Simulation summary

formula  symmetry  case  functional  density of states within about 0.4 eV of the Fermi level [states/eV per atom]
NiMo2TiGe8  Pm  (010) biaxial strain, ε = -3%  SCAN  0.338